Ru3Rh4 (#12) by PET-OMAD-S (machine-learned potential) => lowest optical phonon at the zone centre (negative if imaginary) 125.7 cm⁻¹
W2MoS5Se (#8) by MACE-MPA-0+D3(BJ) (machine-learned potential) => lowest optical phonon at the zone centre (negative if imaginary) 92.01 cm⁻¹